compound; system; functional; bond order (Wiberg) of the Ga–O linkage to the departing fragment; charge of the central Ga in Knizia's intrinsic atomic orbital scheme [e]; IAO partial charge of the leaving oxygen atom [e]
GaCl₂(H₂O)-OGa(OH)₂(H₂O) cluster model of Ga₂O₃ at the second transition state of Ga–O cleavage by F⁻(aq); "3 further explicit waters, etchant at 1 mol/L, a path on which the metal first binds the new group; at this point: Ga-O breaks"; ωB97M-V/SMD//B3LYP-D4; 0.14; 1.08; -0.83